Q: What does r2SCAN+rVV10 give for a slab model of the orthorhombic Pca21 Hf₀.₅Zr₀.₅O₂ (010) surface (free-standing, 4 cation layers) (c-axis polarization, plane-by-plane Hf/Zr alternation, top and bottom each with 2 × (2 F in place of one O) per 27 Å² cell) (remark: not checked against measurements; it may have no barrier to the lower form; only metastable)?
A: The interlayer relaxation between cation layers 1 and 2 relative to the bulk (numbered from the surface with the higher vacuum level) is 0.4 % and the interlayer relaxation between cation layers 2 and 3 relative to the bulk (numbered from the surface with the higher vacuum level) is -0.9 %.